First-principles data

formula, symmetry, method, elastic modulus [GPa]
AlGa2N3, Cmc21, r2SCAN+rVV10, 300
Pt8GaAlGe6, Pm, r2SCAN, 176
FeTi4Sn3O16, C2/m, r2SCAN+U, 262
Fe5H9O49PbS12, P1, r2SCAN+U+rVV10, 49
Cl8Co12Hg2O41Si16, Cm, r2SCAN+U+rVV10, 70
Hf3N40NbZn19Zr16, Cm, r2SCAN, 220
Mg31O40RuZn8, P4/mmm, r2SCAN, 292
ordered Cs0.5Rb0.5Sc2Hf3N6, P2/m, r2SCAN, 267